Formula  Space group  System  Theory  Remark  Result  measured
TaWC2  R-3m  +3.6% uniaxial strain along [0001]  PBEsol  -  density of states within about 0.2 eV of the Fermi energy 0.387 states/eV per atom; average electron speed at the Fermi level 7.539 10⁵ m/s  -
TiIrO4  Cmmm  -2% uniaxial strain along [001]  PBEsol  -  density of states within about 0.2 eV of the Fermi energy 0.367 states/eV per atom; E(ε) − E(0) 5.209 meV per atom; σ_uniaxial (tensile > 0) -7.840 GPa  -
Cd2AsBr  P-6m2  on the lattice of Cd2AsI  revTPSS  -  density of states within about 0.2 eV of the Fermi energy 0.240 states/eV per atom; average electron speed at the Fermi level 3.880 10⁵ m/s  -
IrAl2  P4/mmm  +3% biaxial strain in the (001) plane, other dimensions held  PBEsol  -  density of states within about 0.2 eV of the Fermi energy 0.330 states/eV per atom; average electron speed at the Fermi level 8.217 10⁵ m/s  -
LuTaPtZn  P4mm  -  PW91  -  density of states within about 0.2 eV of the Fermi energy 0.697 states/eV per atom; average electron speed at the Fermi level 3.682 10⁵ m/s  -
MnAu2  I4/mmm  +0.8% biaxial strain in the (001) plane  rSCAN  -  density of states within about 0.2 eV of the Fermi energy 0.328 states/eV per atom; average electron speed at the Fermi level 8.466 10⁵ m/s; spin polarization near the Fermi level -16.18 %; largest atomic spin magnetic moment 4.118 μB; E(ε) − E(0) -0.210 meV per atom; mean in-plane normal stress in the tension-positive convention 0.818 GPa  unstrained MnAu2 (tetragonal, I4/mmm): ordered moment 3.04 μB (for Mn, 290 K)
Sr2AsH  P4/mmm  -  PBEsol  doubtful  density of states within about 0.2 eV of the Fermi energy 0.046 states/eV per atom  -
CuGaO2  I4mm  at 8 GPa  r2SCAN+D3(BJ)  -  density of states within about 0.2 eV of the Fermi energy 0.318 states/eV per atom; average electron speed at the Fermi level 4.725 10⁵ m/s  -
Al3NSb2  P3m1  -  revPBE  -  density of states within about 0.2 eV of the Fermi energy 0.188 states/eV per atom  -
MoPt2-type VNi2  -  -  PBE  -  density of states within about 0.2 eV of the Fermi energy 0.854 states/eV per atom; average electron speed at the Fermi level 3.487 10⁵ m/s  -
Zr2S3Te  P3m1  -1.5% biaxial strain in the (0001) plane  PBE+rVV10L  -  density of states within about 0.2 eV of the Fermi energy 0.535 states/eV per atom  -
1T-TiSe2  P-3m1  -  LDA  -  density of states within about 0.2 eV of the Fermi energy 0.311 states/eV per atom; average electron speed at the Fermi level 4.199 10⁵ m/s  -